elementary step chain-C6* → 2 CCC* over Mo(321), chain-C6: a chain of bare carbon atoms / harmonic transition-state theory on r2SCAN+rVV10//rev-vdW-DF2 (remark: the same calculation in rev-vdW-DF2 missed its lab check on barriers) / base-10 logarithm of the forward reaction rate constant in s⁻¹ at 200 °C: 3.1 / base-10 logarithm of the forward reaction rate constant in s⁻¹ at 300 °C: 4.9 / base-10 logarithm of the forward reaction rate constant in s⁻¹ at 400 °C: 6.2 / log10 of the backward rate constant in site⁻¹ s⁻¹ at 300 °C and unit coverages: 0.9
the reaction H2* → 2 H* on Ir(111) precovered with 6.8 I per nm², 1.03 nm² cell / harmonic transition-state theory on optB88-vdW//rev-vdW-DF2 (remark: the same calculation in rev-vdW-DF2 missed its lab check on clean surfaces' barriers; an adsorbed state may be short-lived; getting through the layer probably has a higher barrier; no saddle was found on the path) / base-10 logarithm of the forward reaction rate constant in s⁻¹ at 200 °C: 7.3 / base-10 logarithm of the forward reaction rate constant in s⁻¹ at 300 °C: 7.9 / base-10 logarithm of the forward reaction rate constant in s⁻¹ at 400 °C: 8.3
HCOOH(ads) → CHOH(ads) + O(ads) on the Ru(10-15) surface / harmonic transition-state theory on RPBE//rev-vdW-DF2 / base-10 logarithm of the forward reaction rate constant in s⁻¹ at 200 °C: 3.7 / base-10 logarithm of the forward reaction rate constant in s⁻¹ at 300 °C: 5.3 / base-10 logarithm of the forward reaction rate constant in s⁻¹ at 400 °C: 6.4 / log10 of the backward rate constant in site⁻¹ s⁻¹ at 300 °C and unit coverages: -0.5 / reactive sticking coefficient at 300 °C (log10): -7.6
CH3C(C)CH* → CH3CCH* + C* on Al/Co-terminated CoAl(110) / harmonic transition-state theory on r2SCAN+rVV10//rev-vdW-DF2 (remark: the same calculation in rev-vdW-DF2 missed its lab check on barriers; the slab's lower magnetic state isn't used) / base-10 logarithm of the forward reaction rate constant in s⁻¹ at 200 °C: 7.0 / base-10 logarithm of the forward reaction rate constant in s⁻¹ at 300 °C: 8.0 / base-10 logarithm of the forward reaction rate constant in s⁻¹ at 400 °C: 8.8 / log10 of the backward rate constant in site⁻¹ s⁻¹ at 300 °C and unit coverages: 1.5
reaction TiF4* + SiCl3* → TiF3* + SiCl3F* on Si-terminated C49-TiSi2(021) (axes a < c < b) / harmonic transition-state theory on optB88-vdW//rev-vdW-DF2 (remark: the same calculation in rev-vdW-DF2 missed its lab check on barriers; the saddle is only one stage's, and another may be higher; DFT didn't follow the whole path) / 200 °C forward rate constant per site at unit coverages, log10(k/s⁻¹): 4.4 / 300 °C forward rate constant per site at unit coverages, log10(k/s⁻¹): 5.7 / 400 °C forward rate constant per site at unit coverages, log10(k/s⁻¹): 6.5
bond scission in adsorbed N2H4 to give 2 NH2* on W(110) / harmonic transition-state theory on rev-vdW-DF2 (remark: this method missed its lab check on barriers) / base-10 logarithm of the forward reaction rate constant in s⁻¹ at 200 °C: 11.4 / base-10 logarithm of the forward reaction rate constant in s⁻¹ at 300 °C: 11.7 / base-10 logarithm of the forward reaction rate constant in s⁻¹ at 400 °C: 12.0 / log10 of the backward rate constant in site⁻¹ s⁻¹ at 300 °C and unit coverages: -13.1 / reactive sticking coefficient at 300 °C (log10): 0.0
elementary step CH3CCCCH2* → CH2CCCCH2* + H* at the Co/Si-terminated (110) surface of CoSi2 / harmonic transition-state theory on rev-vdW-DF2 (remark: this method missed its lab check on barriers) / base-10 logarithm of the forward reaction rate constant in s⁻¹ at 200 °C: 6.2 / base-10 logarithm of the forward reaction rate constant in s⁻¹ at 300 °C: 7.3 / base-10 logarithm of the forward reaction rate constant in s⁻¹ at 400 °C: 8.1 / log10 of the backward rate constant in site⁻¹ s⁻¹ at 300 °C and unit coverages: 10.0
dissociation of cyclic CH(SiI)CHCHCHCH* into (Cp)* + SiI* on Si-terminated TaSi2(10-12) / harmonic transition-state theory on RPBE//rev-vdW-DF2 (remark: only an estimate, as no saddle converged) / base-10 logarithm of the forward reaction rate constant in s⁻¹ at 200 °C: 8.6 / base-10 logarithm of the forward reaction rate constant in s⁻¹ at 300 °C: 9.6 / base-10 logarithm of the forward reaction rate constant in s⁻¹ at 400 °C: 10.2 / log10 of the backward rate constant in site⁻¹ s⁻¹ at 300 °C and unit coverages: 5.9
the reaction CH2CHC(O)CHCC* + O* → CHCHC(O)CHCC* + OH* on Rh(211) / harmonic transition-state theory on RPBE//rev-vdW-DF2 / 200 °C forward rate constant per site at unit coverages, log10(k/s⁻¹): -2.0 / 300 °C forward rate constant per site at unit coverages, log10(k/s⁻¹): 0.6 / 400 °C forward rate constant per site at unit coverages, log10(k/s⁻¹): 2.4 / log10 of the backward rate constant in site⁻¹ s⁻¹ at 300 °C and unit coverages: 0.3